With PET-MAD-S 1.6 (machine-learned potential), we obtain for AlIn2GaAs2Sb2 (Pmm2) a formation energy of -0.3 eV atom⁻¹.